{"compound": "Li2SiSe2S", "space_group": "Cmc21", "method": "DFT-r2SCAN", "average volume per atom [A^3/atom]": 21.7}